crystal  case  functional  min. P-Si interatomic distance, d_min [angstrom]  min. P-Ti interatomic distance, d_min [angstrom]  phosphorus solute charge by Bader partitioning [e]  segregation-induced normal expansion of the grain boundary, relative to the undecorated boundary [angstrom]
P substituting for Ti at the (131) twin boundary in C54 TiSi2  2.74 solute atoms per nm², with a the shortest axis and c the longest  r²SCAN  2.39  2.49  -1.21  0.01